Calculated properties

Within r²SCAN, AgTeOF3 (P4_2/n) is found to have a principal EFG component Vzz at the Te site of -55.6 ×10²¹ V/m², an EFG asymmetry parameter η at the Te site of 0.21, a principal EFG component Vzz at the O site of 10.1 ×10²¹ V/m², an EFG asymmetry parameter η at the O site of 0.98, a magnitude of e²qQ/h at the O site of 6.24 MHz and a highest O NQR frequency of 1.66 MHz.

Ba4PbSe5 (I4) was studied in r²SCAN+rVV10, where its principal EFG component Vzz at the Ba site equals -1.68 ×10²¹ V/m², its EFG asymmetry parameter η at the Ba site equals 0.76, its magnitude of e²qQ/h at the Ba site equals 9.61 MHz, its highest Ba NQR frequency equals 5.25 MHz, its principal EFG component Vzz at the Pb site equals -13.7 ×10²¹ V/m² and its EFG asymmetry parameter η at the Pb site equals 0.00.